First-principles data

vanadium–rhodium neutral-atom pair in isolation, lowest state found, E(AB) − E(A) − E(B)
functional: scalar-relativistic r2SCAN
remark: not checked against measurements
pair interaction energy at an interatomic distance of 0.6 Å: 970.1 eV
pair interaction energy at an interatomic distance of 0.7 Å: 533.7 eV
pair interaction energy at an interatomic distance of 0.8 Å: 299.4 eV

system of two uncharged Rb atoms in free space, lowest state found, E(AB) − E(A) − E(B)
functional: scalar-relativistic MP2
remark: not checked against measurements
pair interaction energy at an interatomic distance of 1.3 Å: 72.98 eV
pair interaction energy at an interatomic distance of 1.4 Å: 52.44 eV
pair interaction energy at an interatomic distance of 1.5 Å: 38.04 eV
pair interaction energy at an interatomic distance of 1.6 Å: 27.77 eV
pair interaction energy at an interatomic distance of 1.8 Å: 14.89 eV
pair interaction energy at an interatomic distance of 2 Å: 7.982 eV

zinc–krypton neutral-atom pair in isolation, lowest state found, E(AB) − E(A) − E(B)
functional: scalar-relativistic PBE0
remark: not checked against measurements
pair interaction energy at an interatomic distance of 2 Å: 3.232 eV
pair interaction energy at an interatomic distance of 2.2 Å: 1.842 eV
pair interaction energy at an interatomic distance of 2.4 Å: 1.072 eV
pair interaction energy at an interatomic distance of 2.6 Å: 0.624 eV
pair interaction energy at an interatomic distance of 2.8 Å: 0.358 eV
pair interaction energy at an interatomic distance of 3 Å: 0.200 eV

nitrogen–tungsten neutral-atom pair in isolation, lowest state found, E(AB) − E(A) − E(B)
functional: scalar-relativistic LDA
remark: not checked against measurements; lacks spin-orbit coupling, which matters here
pair interaction energy at an interatomic distance of 0.8 Å: 130.8 eV
pair interaction energy at an interatomic distance of 0.9 Å: 71.67 eV
pair interaction energy at an interatomic distance of 1 Å: 37.73 eV
pair interaction energy at an interatomic distance of 1.1 Å: 17.83 eV
pair interaction energy at an interatomic distance of 1.2 Å: 5.937 eV
pair interaction energy at an interatomic distance of 1.3 Å: -1.144 eV